DFT results

Calculations on a (001)-oriented surface of AlBiS2 (aluminum bismuth sulfide) [P2/c] (11.8 Å thick film) with GGA-PBEsol yield a surface energy σ of 0.40 J/m². Calculations on a neutral C interstitial (C_{i}) in MgZr3C2 (magnesium zirconium carbide) [P63/mmc] (36-atom supercell, referenced to the pure elements) with GGA-PBEsol yield an E_form of 0.22 eV. With HSE, we obtain for a (100)-oriented surface of Nb-Co-Al compound NbCoAl [Pnma] (12.1 Å thick film) a theoretical E_gap of 0.00 eV. Calculations on a (100)-oriented surface of Y-Ag-Sn compound Y2Ag2Sn [P4/mbm] (7.6 Å thick film) with GGA-PBEsol yield a surface energy σ of 1.17 J/m². Calculations on a neutral Ti antisite on the Nb site (TiNb) (site 2 of 3) in Ti-Nb compound Ti4Nb3 [P21/m] (28-atom supercell, Nb-rich conditions) with mBEEF (remark: doubtful: it includes the strain energy of another functional's geometry) yield an E_form of -0.08 eV. With GGA-PBEsol, we obtain for a neutral Te interstitial (Te_{i}) in Hf3PTe3 [P21/m] (28-atom supercell, referenced to the pure elements) an E_form of 3.48 eV. With r²SCAN, we obtain for the Hf-Nb-Zn compound Hf4NbZn5 [P4/mmm] an electronic density of states near the Fermi level (within about 0.4 eV) of 0.484 states/eV per atom. With r2SCAN+rVV10, we obtain for a neutral O interstitial in BaMnS2O8 [P321] (36-atom cell) a net spin magnetization integrated over the cell of 15 Bohr magnetons and a largest atomic spin magnetic moment of 4.385 Bohr magnetons. Calculations on HfTi6SiC4 [P-6m2] with HSE yield an electronic density of states near the Fermi level (within about 0.4 eV) of 0.320 states/eV per atom. Calculations on an Ag atom occupying a Pt lattice site (AgPt) (site 4 of 4) in Hf-Mn-Pt compound HfMn2Pt9 [P4/mmm] (dopant: Ag, 11.1%) with PBEsol+DMFT yield a maximum dynamically screened moment of a d shell in the paramagnetic state of 4.056 Bohr magnetons and a largest instantaneous d-shell moment m_inst of 4.148 Bohr magnetons. Calculations on a (100)-oriented surface of ZrIrAs (zirconium iridium arsenide) [Imm2] (6.2 Å thick film) with r²SCAN yield an average nearest-neighbour interatomic distance of 2.538 angstrom, a geometric slab thickness excluding atomic radii of 4.627 angstrom and a shortest nearest-neighbor distance of 2.360 angstrom. With LDA, we obtain for a neutral Mn vacancy in CsMnF4 [P4/n] (24-atom cell) a net spin magnetization integrated over the cell of 11 Bohr magnetons and a largest atomic spin magnetic moment of 3.770 Bohr magnetons. With r²SCAN, we obtain for a Ru atom occupying a Rh lattice site (RuRh) (next to 12 Rh) in Y-Rh compound YRh7 [Fm-3m] (1 of 28 replaced) an electronic density of states near the Fermi level (within about 0.4 eV) of 0.962 states/eV per atom. With OFR2, we obtain for a neutral Nb antisite on the Pt site (NbPt) (next to 3 Nb and 9 Pt) in Nb-Pt compound NbPt7 [C2/m] (periodic cell with 32 atoms) an electronic density of states near the Fermi level (within about 0.4 eV) of 0.731 states/eV per atom. Calculations on RbLiRuF6 (rubidium lithium ruthenium fluoride) [P312] with r²SCAN yield an E_form of -2.56 eV per atom. With LDA, we obtain for NaLi3Mn2Br4Cl4 [Pm] (remark: doubtful: it includes the strain energy of another functional's geometry) an E_form of -1.46 eV per atom.